Simulation summary

* bare (0001) surface of α-Al2O3, surface Al atom (bonded to 3 O, and to F of the adsorbate; 0.2 Å above the adsorbate-free surface's top heavy atom) beside intact adsorbed CH3F, adsorbed at an areal density of 0.73/nm²: r2SCAN on r2SCAN+rVV10 geometries net Bader charge of the aluminum atom in the ground state 2.48 e, final-state partial charge on Al from Bader analysis, including the charge of the core hole 2.98 e